Simulation summary

[HSE06 hybrid DFT] KY₂CuS₄ (Cmcm), +1% biaxial strain parallel to (001): calculated electronic band gap = 1.94 eV
[DFT (PBE)] η-AuSn₄ (Ccce), -2.25% biaxial strain parallel to (001): D(E) averaged from about 0.2 eV below to about 0.2 eV above EF = 0.443 states/eV per atom, average in-plane stress (σxx + σyy)/2 (tensile > 0) = -1.839 GPa
[DFT (PBE)] FePd (Pm3̄m) (remark: not the ground state): formation enthalpy = 0.06 eV per atom
[PBE+rVV10L] SnSSe, isolated sheet: ionisation energy = 6.21 eV
[PET-MAD-S 1.6 (machine-learned potential)] ZrSiCSn (P3m1): cell volume per atom = 19.3 Å³/atom
[rev-vdW-DF2] MoSeTe (P-6m2), -2% biaxial strain in the (0001) plane: lattice constant a = 3.349 angstrom, unit-cell parameter c = 27.34 angstrom, density ρ = 7.567 g cm⁻³, mean nearest-neighbour distance = 2.612 angstrom, distance from tellurium to the closest atom in its first coordination shell = 2.703 angstrom, longest Te bond length in the first coordination shell = 2.711 angstrom
[PBE+U] YCo₂NiO₆ (Cmcm): lattice constant a = 7.725 angstrom, cell parameter along the b axis = 10.25 angstrom, unit-cell parameter c = 5.823 angstrom
[DFT (PBE)] Mg₃STe₂ (I4̄m2): cell volume per atom = 30.1 Å³/atom
[DFT (PBEsol)] CaMnPb (P4/nmm), at the lattice parameters of CaMnSn: total magnetic moment per atom = 1.26 μB per atom
[DFT (PBEsol)] ordered Ba₀.₅Ca₀.₅ZrO₃ (Amm2): formation enthalpy = -3.35 eV per atom
[GFN1-xTB (tight binding)] NbMoS2Se2 (P3m1), -3.6% biaxial strain in the (0001) plane, other dimensions held: D(E) averaged from about 0.2 eV below to about 0.2 eV above EF = 0.720 states/eV per atom, strain energy = 22.84 meV/atom, average in-plane stress (σxx + σyy)/2 (tensile > 0) = -6.149 GPa
[r2SCAN meta-GGA] HfZr₂MoN₄ (Pmm2): density ρ = 9.267 g cm⁻³, mean nearest-neighbour distance = 2.208 angstrom, lattice constant a = 3.189 angstrom, cell parameter along the b axis = 4.521 angstrom, unit-cell parameter c = 6.376 angstrom, average nearest-neighbor distance at the 6-coordinate Mo site = 2.271 angstrom
[DFT (PBEsol)] HfTaNb₂N₄ (P2/m), under 10 GPa pressure: D(E) averaged from about 0.2 eV below to about 0.2 eV above EF = 0.369 states/eV per atom
[r2SCAN meta-GGA] AlB2-type HfB₂ (P6/mmm), uniaxial [0001] strain of -0.8% (remark: without LO-TO splitting): highest Γ-point phonon frequency = 814 cm^-1
[DFT (PBEsol)] Mg₃SSeTe (P3m1): formation enthalpy = -1.11 eV per atom
[DFT (PBEsol)] AuIn₂ (C2/m), at the lattice parameters of CuIn₂: mean nearest-neighbour distance = 2.757 angstrom, average nearest-neighbor distance at the 6-coordinate Au site = 2.764 angstrom
[r2SCAN meta-GGA] GeTiO₄ (F4̄3m): compression modulus = 111 GPa
[WC] sphalerite-type CdSe: calculated electronic band gap = 0.51 eV; vs experimental value: band gap 1.7 eV (zincblende, 300 K)
[DFT (PBEsol)] Cd2HgZnS4 (Cm): cell volume per atom = 21.9 Å³/atom
[DFT (PBEsol)] InGaAlP₃ (P3m1), -1% biaxial strain parallel to (0001): calculated direct gap Eg,dir = 1.142 eV
[r2SCAN meta-GGA] Mn₂Co₃Ni₃ (Pmm2), under +4.5% shear between [100] and [001]: total magnetic moment per atom = 1.71 μB per atom
[PBE+D3(BJ)] MgSn₃O₄ (P4mm), under 2 GPa pressure: relative change in volume ΔV/V0 = -6.189 %
[optB88-vdW] Mg₄ZrN₄ (P4̄3m), +0.5% biaxial strain parallel to (001): cell volume per atom = 13.7 Å³/atom
[rSCAN] LaO (Fm3̄m), at the lattice parameters of NdO: D(E) averaged from about 0.2 eV below to about 0.2 eV above EF = 0.453 states/eV per atom, mean Fermi velocity ⟨vF⟩ = 7.632 10⁵ m/s
[PBE0] ordered In₀.₂₅Ga₀.₇₅Se (P3m1): calculated electronic band gap = 2.05 eV
[PBE+D3(BJ)] ordered W₀.₂₅Mo₀.₇₅S₂ (Imm2), +2.4% biaxial strain parallel to (010): effective mass of electrons = 0.61 m_0
[HSE06 hybrid DFT] TiSnS₄ (P3̄m1): calculated electronic band gap = 0.99 eV
[DFT (PBEsol)] TiMo₂Ni₉ (R3m), uniaxial [0001] strain of +1%: ⟨ε⊥⟩ = -0.237 %
[DFT (PBEsol)] SrCoOTe (Cmcm): D(E) averaged from about 0.2 eV below to about 0.2 eV above EF = 0.565 states/eV per atom, highest spin magnetic moment among all atomic sites = 0.673 μB
[HSE06 hybrid DFT] TiSi₂O₆ (C222): calculated electronic band gap = 5.96 eV
[PET-OMat-S (machine-learned potential)] WFePtNi (P4mm): C44 = 132.3 GPa, polycrystalline Poisson's ratio ν (Hill average) = 0.306, speed of sound (longitudinal, polycrystalline) = 4.832 km s⁻¹, transverse acoustic velocity vT in polycrystalline form = 2.552 km s⁻¹, Debye temperature (elastic) = 355.3 K
[DFT (PBE)] Sn2NBr, sheet, +1.6% uniaxial strain in its plane, at right angles to a shortest lattice vector: electron affinity = 4.74 eV